Calculated properties

## ZnHgGeSe<sub>4</sub> (I-4, #82)
HSE06 results
theoretical electronic band gap: 1.61 eV

## Bi<sub>2</sub>Pd<sub>2</sub>Ba<sub>3</sub>S (R-3m, #166)
r²SCAN results
cell volume per atom: 32.4 Å^3/atom